DFT results

According to r2SCAN+rVV10, Pnma BaCO3(001) on I-42d CuInS2(101) has a work of interfacial separation of 0.467 J m-2, a minimum atom–atom distance between film and substrate of 2.13 Å and an interface dipole potential of -1.74 eV.
According to r2SCAN+rVV10, an InVO$_{4}$ (011)/SrTiO$_{3}$ (100) stack has a work of interfacial separation of 1.25 J m-2, a minimum atom–atom distance between film and substrate of 1.97 Å and an interface dipole potential of 0.663 eV.
According to r2SCAN+rVV10, a Ta$_{4}$N$_{5}$ (001)/Ba$_{2}$Nb$_{5}$O$_{9}$ (001) stack has a work of interfacial separation of 2.70 J m-2, a minimum atom–atom distance between film and substrate of 2.12 Å and a CPD of -0.301 eV.
At the r2SCAN+rVV10 level, Fm-3m Li2O(111) on P42/mnm SnO2(101) shows a work of interfacial separation of 1.47 J m-2, a minimum atom–atom distance between film and substrate of 1.90 Å and an interface dipole potential of -1.93 eV.
At the r2SCAN+rVV10 level, a Bi (01$\bar{1}$2)/Zn$_{2}$PN$_{3}$ (100) stack (remark: this method failed a lab check: work of separation) shows a work of interfacial separation of 0.566 J m-2.
According to r2SCAN+rVV10, P63/mmc Pt2B(0001) on P42/mnm CrO2(101) has a work of interfacial separation of 2.21 J m-2, a minimum atom–atom distance between film and substrate of 1.99 Å and a CPD of -0.669 eV.
According to r2SCAN+rVV10, a BaS (100)/MgS (100) stack has a work of interfacial separation of 0.431 J m-2, a minimum atom–atom distance between film and substrate of 2.59 Å and an interface dipole potential of -0.748 eV.
According to r2SCAN+rVV10, a hexagonal CdS (11$\bar{2}$0)/CaWO$_{4}$ (112) stack has a work of interfacial separation of 0.676 J m-2, a minimum atom–atom distance between film and substrate of 2.29 Å and an interface dipole potential of 0.0706 eV.
According to r2SCAN+rVV10, a SrO (100)/La$_{2}$SiO$_{5}$ (100) stack has a work of interfacial separation of 1.15 J m-2, a minimum atom–atom distance between film and substrate of 2.43 Å and an interface dipole potential of -0.0605 eV.
At the r2SCAN+rVV10 level, Fm-3m YSb(100) on I4/mcm CuAl2(211) shows a work of interfacial separation of 1.25 J m-2, a minimum atom–atom distance between film and substrate of 2.59 Å and a CPD of -0.184 eV.
According to r2SCAN+rVV10, an As (0001)/body-centered cubic W (100) stack, fit 4 has a work of interfacial separation of 3.19 J m-2, a minimum atom–atom distance between film and substrate of 2.50 Å and a CPD of -0.129 eV.
At the r2SCAN+rVV10 level, Na(110) on Al-ended Ti2AlN(0001) (211 MAX structure) shows a work of separation (WoS) of 0.870 J m-2, a min(W$_{sep}$, 2γ_metal) of 0.526 J m-2, a wetting angle θ of 0 degrees and an interlayer distance at the interface of 2.75 Å.